Calculated properties

| crystal | symmetry | system | functional | remark | result | expt. |
|---|---|---|---|---|---|---|
| MgCu2-type DyAl2 | - | - | r²SCAN | - | plasma energy in r2SCAN 3.67 eV; resistivity at 300 K of a square wire 8 nm wide in r2SCAN 62.3 μΩ cm; phonon-limited resistivity at 77 K by Ziman's formula in r2SCAN 5.19 μΩ cm; Drude lifetime of the electrons at 300 K in r2SCAN 9.4 fs; rise of the phonon-limited resistivity with temperature at 300 K in r2SCAN 0.377 % per K; ratio of the highest to the lowest resistivity by direction in r2SCAN 1.00 | - |
| AuSe2 | P2_1/m, monoclinic | - | HSE06+D3 | - | share of the heat-carrying phonons' scattering that is by four-phonon collisions at 300 K by the Boltzmann equation in HSE06 15.4 %; free path beyond which half of the heat is carried at 300 K by the Boltzmann equation in HSE06 30.3 nm; rise in the lattice thermal conductivity in HSE06 at 300 K with one isotope of each element 1.4 % | - |
| Pd3Ag5 | R-3m | - | r²SCAN+rVV10 | - | bulk modulus 143 GPa | - |
| In2Te2Se | Cc, monoclinic | - | Boltzmann equation in r²SCAN | - | share of the lattice thermal conductivity that is tunnelling between modes at 300 K by the Boltzmann equation in r2SCAN 3.64 %; ratio of the lattice thermal conductivity in r2SCAN at 300 K in the best direction to that in the worst 1.61; lattice thermal conductivity in r2SCAN at 300 K in the worst direction 1.38 W/(m K); mean width of the phonons, as a share of their frequency, in r2SCAN at 300 K 1.9 %; mean lattice thermal conductivity at 300 K by the Boltzmann equation in r2SCAN 1.77 W/(m K) | - |
| MgPo | F-43m, cubic | - | r²SCAN, without spin-orbit coupling, over all directions | - | electron effective mass 0.12 electron masses | - |
| Cu2BeSiTe4 | I-4 | - | r²SCAN, of the electrons alone, at long wavelengths | - | birefringence 0.014; refractive index 3.236 | - |
| NbOF3 | P2_12_12_1, orthorhombic | - | r²SCAN+D4 | - | bulk modulus 38 GPa | - |
| Re7Ni9 | I4/mmm, tetragonal | - | r²SCAN | - | bulk modulus 295 GPa | - |
| Cs2Hf3Se6 (001) surface | C2/m, monoclinic | - | r²SCAN+rVV10 | - | work function 1.75 eV | - |
| BaTm2NiO5 | Immm | (013) surface | r²SCAN+U | - | surface energy 1.16 J/m² | - |
| Sc2Zr2Co2In5 | P2/m | - | r²SCAN | - | density 7.16 g/cm³; energy above competing phases 0 meV/atom; cohesive energy 4.14 eV/atom; states at Fermi level 0.54 per eV per atom | - |
| SrPd3O6 | Cmmm, orthorhombic | temperature: 300 | Boltzmann equation in the hybrid HSE06 | - | mean lattice thermal conductivity at 300 K by the Boltzmann equation in HSE06 46.25 W/(m K); lattice thermal conductivity in its worst direction at 300 K by the Boltzmann equation in HSE06 42.99 W/(m K); ratio of the best direction's lattice thermal conductivity to the worst's at 300 K by the Boltzmann equation in HSE06 1.22; mean width of the phonons, as a share of their frequency, at 300 K by the Boltzmann equation in HSE06 0.46 %; share of the lattice thermal conductivity that is tunnelling between modes at 300 K by the Boltzmann equation in HSE06 0.46 % | - |
| Li2CdCl4 (010) surface | Imma, orthorhombic | - | r²SCAN | - | surface energy 0.29 J/m² | - |
| bixbyite Dy2O3 (111) surface | - | - | r²SCAN+rVV10 | 4f levels left out | ionization energy 5.73 eV | - |
| inverse spinel Zn2SnO4 | Imma, orthorhombic | - | phonons at Γ and the response to a field (r²SCAN+rVV10) | - | static permittivity, as AMSET was given it 10.6; polar phonon's effective energy 67 meV | - |
| Sc2SBr2 | R-3m, rhombohedral | - | r²SCAN | - | distance of the first peak above the first inflection 0.7 eV | - |
| chalcopyrite ZnSiAs2 | I-42d, tetragonal | - | AMSET (on HSE06's bands) | - | mobility of electrons in the photodiode 590.0 cm²/(V s); mobility of holes in the photodiode 480.5 cm²/(V s) | - |
| Rb2InGe4As7 | Cm, monoclinic | - | r²SCAN+rVV10 | - | formation energy -0.26 eV per atom | - |
| Ti6AlGe | P-6m2, hexagonal | - | r²SCAN | - | spread of the superconducting gap over the Fermi surface in r2SCAN, with any correction for spin-orbit coupling 65 %; London penetration depth without defects in r2SCAN, with any correction for spin-orbit coupling 97 nm; coherence length without defects in r2SCAN, with any correction for spin-orbit coupling 221 nm; product of λ and the phonons' mean square energy in r2SCAN, with any correction for spin-orbit coupling 264 meV²; logarithmic mean energy of the phonons that couple in r2SCAN, with any correction for spin-orbit coupling 20.5 meV | - |
| In3Te2Se2 | R-3m, rhombohedral | - | r²SCAN+rVV10, from the optical spectrum | - | plasma energy of the free electrons 3.27 eV | - |
| tetragonal YOF | - | - | r²SCAN | - | density 5.14 g/cm³; energy above competing phases 17 meV/atom; cohesive energy 6.81 eV/atom | YOF (rhombohedral, R-3m): density = 5.23 g/cm³ (powder, X-ray density, X-ray diffraction) |
| Pr2MgGeO6 | P2_1/c, monoclinic | - | HSE06 | 4f levels left out | calculated band gap 6.21 eV | - |
| pyrite-type ZnSe2 | Pa-3 | - | a fit to the RPA's screening (on r²SCAN's bands) | - | inverse range of the screening 1.27 Å⁻¹ | - |
| NaAlH4 | I41/a | - | r²SCAN | - | lattice thermal conductivity in its best direction at 300 K by the Boltzmann equation in r2SCAN 3.10 W/(m K) | - |
| Ca3Si2P4 | P2_1/c, monoclinic | - | r²SCAN+rVV10 | - | lattice thermal conductivity along a at 300 K by the Boltzmann equation in r2SCAN 6.72 W/(m K); lattice thermal conductivity along b at 300 K by the Boltzmann equation in r2SCAN 6.10 W/(m K); lattice thermal conductivity along c at 300 K by the Boltzmann equation in r2SCAN 7.78 W/(m K); free path beyond which half of the heat is carried at 300 K by the Boltzmann equation in r2SCAN 53.0 nm; mean lattice thermal conductivity with one isotope of each element at 300 K by the Boltzmann equation in r2SCAN 6.89 W/(m K); share of the heat-carrying phonons' scattering that is by four-phonon collisions at 300 K by the Boltzmann equation in r2SCAN 4.3 % | - |
| W | Im-3m | - | the Boltzmann equation for a metal (on r²SCAN's electron-phonon coupling, with PBEsol's spin-orbit correction) | - | mean free path of electrons at 300 K in r2SCAN, with any correction for spin-orbit coupling 22.0 nm; phonon-limited resistivity at 300 K in r2SCAN, with any correction for spin-orbit coupling 5.19 μΩ cm; resistivity at 300 K of a square wire 8 nm wide in r2SCAN, with any correction for spin-orbit coupling 19.9 μΩ cm; Drude lifetime of the electrons at 300 K 20.6 fs; ratio of the highest to the lowest resistivity by direction in r2SCAN, with any correction for spin-orbit coupling 1.00; phonon-limited resistivity at 300 K along the best direction in r2SCAN, with any correction for spin-orbit coupling 5.19 μΩ cm | - |
| olivine-type NaTmGeO4 | - | - | HSE06 | 4f levels left out | calculated band gap 5.55 eV | - |
| Sr3Fe2O5 | Immm, orthorhombic | - | harmonic phonons in HSE06 (with PBEsol+U's Born charges) | - | mean phonon frequency by HSE06 259 cm⁻¹; zero-point energy by HSE06 48.2 meV per atom; lowest phonon among the waves that double the cell (negative if imaginary) by HSE06 44 cm⁻¹; top of the phonon spectrum by HSE06 658 cm⁻¹; root-mean-square displacement of Sr along one axis at 0 K by HSE06 0.039 Å; mean force constant of Sr by HSE06 118.5 N/m | - |
| InSe | P6_3mc, hexagonal | temperature: 300 | Boltzmann equation in r²SCAN+rVV10 | - | mean lattice thermal conductivity at 300 K by the Boltzmann equation in r2SCAN 7.88 W/(m K); lattice thermal conductivity in its worst direction at 300 K by the Boltzmann equation in r2SCAN 1.08 W/(m K); ratio of the best direction's lattice thermal conductivity to the worst's at 300 K by the Boltzmann equation in r2SCAN 10.47; mean width of the phonons, as a share of their frequency, at 300 K by the Boltzmann equation in r2SCAN 0.89 %; share of the lattice thermal conductivity that is tunnelling between modes at 300 K by the Boltzmann equation in r2SCAN 0.81 % | InSe (γ, R3m): thermal conductivity = 8.5 W/(m K) (in the basal plane) |
| CaSc2Te4 | C2/m, monoclinic | temperature: 300 | Boltzmann equation in r²SCAN | - | mean lattice thermal conductivity at 300 K by the Boltzmann equation in r2SCAN 3.29 W/(m K); lattice thermal conductivity in r2SCAN at 300 K in the worst direction 1.99 W/(m K); ratio of the best direction's lattice thermal conductivity to the worst's at 300 K by the Boltzmann equation in r2SCAN 2.28; mean width of the phonons, as a share of their frequency, at 300 K by the Boltzmann equation in r2SCAN 1.97 %; share of the lattice thermal conductivity that is tunnelling between modes at 300 K by the Boltzmann equation in r2SCAN 3.35 % | - |
| Hf3InC2 MAX phase | - | - | isotropic Eliashberg theory in r²SCAN | - | superconducting temperature by isotropic Eliashberg theory 0.0 K | - |
| W2FeB2 | Immm | (011) surface | r²SCAN | - | work function 4.23 eV | - |